InGaZnO4 (amorphous), O atom (bonded to 1 In and 2 Zn; 3.16 Å from the defect) at an O vacancy holding one H (charge -1; as H on metal; the missing O was bonded to 1 In and 3 Zn; nearest metals Zn at 1.7 Å, Zn at 1.9 Å, Zn at 2.6 Å, In at 3.1 Å and Ga at 3.3 Å)
functional: HSE06 on r²SCAN geometries
remark: such values missed their lab check; a learned potential made the glass; metals trap two of the electrons, and in HSE06 such forms are almost never as stable as charge +1
quadrupole coupling C_Q of ¹⁷O: 5.30 MHz